Computed values

## gallium nitride, fluorine substitutional on nitrogen neighboring a gallium vacancy, charge +2, spin 3/2, about Cs symmetry, nucleus: Ga with 4 N at 1.93 to 1.94 Å, 1.93 Å from the atom with the most spin
DD-PBE0 on HSE06 geometries results
remark: a state with opposed spins is lower; the ground state is unsure
⁶⁹Ga quadrupole coupling constant: 7.56 MHz
net unpaired spin inside the atomic Voronoi polyhedron: -0.004 electrons

## beta-gallium oxide, oxygen interstitial, charge -1, spin 1/2, about Ci symmetry, nucleus: Ga with 5 O at 1.86 to 2.00 Å, 2.0 Å from the atom with the most spin, mean of 2 alike
r²SCAN on HSE06 geometries results
remark: this charge is never the stable one
⁶⁹Ga quadrupole coupling constant: -17.8 MHz
net unpaired spin inside the atomic Voronoi polyhedron: -0.009 electrons

## IGZO (space group No. 10), indium vacancy neighboring an oxygen vacancy, Ga and Zn ordered in rows, charge 0, spin 1/2, on the In site with 6 O at a mean 2.19 Å and the O site with 3 In and 1 Zn at a mean 2.12 Å, about Cs symmetry, nucleus: Ga with 5 O at 1.86 to 2.22 Å, 4.61 Å from the atom with the most spin, mean of 2 alike
DD-PBE0 on HSE06 geometries results
⁶⁹Ga quadrupole coupling constant: -10.0 MHz
net unpaired spin inside the atomic Voronoi polyhedron: 0.000 electrons